DFT results

According to r²SCAN, SiO2 (P212121) has an energy above hull (E$_{hull}$) of 10 meV per atom, a cohesive energy of 6.46 eV per atom and a crystal density of 2.22 g/cm³. As measured, SiO2 (phase not stated) has a cohesive energy of 445.8 kcal/mol (atomization energy per formula unit) and a density of 2.65 g/cm³ (crystalline). According to r2SCAN+rVV10, C$_7$H$_6$BFO$_3$ (P-1) has an energy above hull (E$_{hull}$) of 277 meV per atom, a cohesive energy of 5.25 eV per atom and a crystal density of 1.66 g/cm³.